DFT results

Calculations on initially bare (110)-oriented GaAs after a surface uptake of 2.2 × 10¹⁴ HCl/cm² (1.35 nm^2 surface supercell) with r2SCAN+rVV10 (remark: from a provisional projection) yield a mean H-As ICOHP for added H bonded to 1 As of -6.10 eV and a mean ICOBI per H–As bond, added H with 1 As neighbors of 0.94.